When Pt4AlSi3 [Pm] is calculated with r2SCAN, the DOS(E$_{F}$) is 0.20 per eV per atom.